DFT results

r2SCAN predicts that Zn2SiO4-III (space group Pnma) has a shear modulus G of 38 GPa and an E-modulus of 100 GPa.
HSE06 predicts that BaSbTe3 (space group P2_12_12_1, No. 19) has a calculated band gap Eg of 0.9 eV.